When Co1 Cu1 Ge2 Hf2 [P3m1] is calculated with PET-OMat-S (machine-learned potential), the elastic constant C44 is 92.25 GPa, the Poisson's ratio (Hill average) is 0.265, the longitudinal speed of sound in a polycrystal is 4.740 km/s, the transverse speed of sound in a polycrystal is 2.680 km/s and the elastic Debye temperature is 352.7 K.

We ran PBEsol+D3(BJ) on Ge1 In1 S3 [P$\bar{3}$1m] and found that its volume is 20.9 Å³/atom.